| crystal | space group | system | method | remark | result |
|---|---|---|---|---|---|
| O vacancy near the interface of SiO₂ on the polar faces of GaN | - | 2.5 Å into the amorphous SiO2 from interface 1, the Ga face, (0001), of GaN against SiO2 | TASK | one site in one model; shallow levels aren't counted; the defect moves or rebonds away from this site | stable charge with the Fermi level at the VBM of GaN 2 e; stable charge with the Fermi level at the CBM of GaN 0.00 e |
| fluorinated anatase TiO2(101), with 5.2 terminal F and 5.2 bridging F per nm², after adsorbing 0.9 HF per nm² | - | reaction HF(g) → HF(surface, split or whole), 1.16 nm² cell | RPBE//r2SCAN+rVV10 | not checked against measurements | mean reaction energy (from zero up to this coverage) 0.08 eV |
| HfZrO₄ (HZO) | Pc | W replacing Hf (WHf), polar orthorhombic phase, Hf and Zr in alternate (001) planes, charge -2, spin 1, about C1 symmetry, nucleus: W with 6 O at 2.07 to 2.28 Å and 1 Zr at 2.87 Å, part of the defect and with the most spin | DD-PBE0 on HSE06 geometries | transition-metal guests' couplings missed their lab check; this charge is never the stable one; the orbital term is left out, and may be large; the isotropic part lacks core polarization | axial ¹⁸³W hyperfine coupling b (A∥ = a + 2b) 6.70 MHz |
| Al₃Ru₂ | I4/mmm | vacancy-assisted Cr migration, on Ru's site, paired with a vacancy of Ru, rich limits set by the pure elements or spontaneous vacancies, ignoring other compounds | r2SCAN | this method missed its lab check; an upper bound; diffusion in real samples may be far faster | activation energy of diffusion with equilibrium vacancies (Ru-rich) 5.71 eV; activation energy of diffusion with equilibrium vacancies (Al-rich) 3.80 eV |
| transition state of the gas-phase reaction Ru(cyclo[CHCHCHCHN])(EtCp) + Si(CH3)(OSiH3)3 → Ru(cyclo[CHCHCHCHN])(CH3) + Si(OSiH3)3(cyclo[C(CH2CH3)CHCHCHCH]) | - | singlet path, step 1 of 2; second reactant: a molecular model of a methyl; surface modeled: a low-k organosilicate | ωB97X-D3(BJ) | - | Ru-C distance (bond that the reaction breaks) 2.10 Å; Ru-C Mayer bond order (bond that the reaction breaks) 1.79; Si-C distance (bond that the reaction breaks) 1.98 Å; Si-C Mayer bond order (bond that the reaction breaks) 0.83; Ru-C distance (bond that the reaction forms) 2.33 Å; Ru-C Mayer bond order (bond that the reaction forms) 0.41 |
| pristine Co(0001) | - | Ru atom (bonded to 7 C, and to Co of the surface) of intact adsorbed tricarbonyl(1,3-cyclohexadiene)ruthenium, coverage 1.19 per nm² | PBEsol ΔSCF on r2SCAN+rVV10 geometries | its lab check passed, but had no case like this; its calibration, in a metal, may not carry over; less sure for a transition metal in a compound | core-level Ru 3d5/2 binding energy (from the Fermi level, calibrated to one measured line) 280.38 eV |
| an O vacancy holding one H in amorphous In-Hf-Zn oxide (In:Hf:Zn = 3:1:2) | - | mean over sites | HISS + transition-state theory with r2SCAN prefactors | a learned potential made the glass; not checked against measurements | log10 of the lowest-barrier hop's rate per second (charge +1, from H on metal to a hydroxyl, at 100 °C) -7.3; log10 of the lowest-barrier hop's rate per second (charge +1, from H on metal to a hydroxyl, at 250 °C) -1.4; log10 of the lowest-barrier hop's rate per second (charge +1, from H on metal to a hydroxyl, at 400 °C) 1.9 |
| Ta atom inserted into amorphous Zr₄₁Si₁₁N₄₈ | - | relaxed from the largest voids, mean over sites | r2SCAN | not checked against measurements; a learned potential made the glass; the glass settled further at some sites | solution energy (against bulk Ta) 0.55 eV |
| elementary step CH₃CH₂C* → CH₃CHC* + H* on the Si-terminated (210) surface of HfSi (cell with b < c < a) | - | - | harmonic transition-state theory on r2SCAN+rVV10//rev-vdW-DF2 | the same calculation in rev-vdW-DF2 missed its lab check on barriers | log10 of the forward rate constant in s⁻¹ (200 °C) 7.8; log10 of the forward rate constant in s⁻¹ (300 °C) 8.7; log10 of the forward rate constant in s⁻¹ (400 °C) 9.3; log10 of the backward rate constant in s⁻¹ (300 °C, per site at unit coverages) 9.2 |
| single Co adatom on Ta(110) with Ga in a quarter of its top layer | - | - | transition-state theory on PBEsol with r2SCAN+rVV10's prefactor | not checked against measurements; the added element's arrangement is assumed | rate per path of hopping in the easiest direction (25 °C) 5.5e-05 s⁻¹; rate per path of hopping in the easiest direction (100 °C) 0.15 s⁻¹; rate per path of hopping in the easiest direction (250 °C) 1200 s⁻¹; rate per path of hopping in the easiest direction (400 °C) 180000 s⁻¹ |
| sapphire (aluminum oxide) | - | Mo at an interstitial site (Moᵢ), charge +1, spin 1/2, about Ci symmetry, nucleus: Al with 6 O at 1.83 to 2.00 Å, 2.85 Å from the atom with the most spin, mean of 2 alike | DD-PBE0 on HSE06 geometries | the sign means little, as η is near 1 | quadrupole coupling eQVzz/h of ²⁷Al -2.38 MHz |
| amorphous Si3N4 with 4.3 NH2 and 4.3 NH per nm² | - | C atom (in C11H20O2; bonded to 3 H and C; one of 6 alike) of reacted 2,2,6,6-tetramethyl-3,5-heptanedione (enol) (inserted into a surface Si-N bond), coverage 0.43 per nm² | PBEsol ΔSCF on r2SCAN+rVV10 geometries | its lab check passed, but had no case like this; one small patch, and a learned potential made the glass; the surface is metastable, as it has a lower form; other products may be lower | core-level C 1s binding energy (from the vacuum level of the adsorbate-free surface, calibrated to one measured line) 288.60 eV |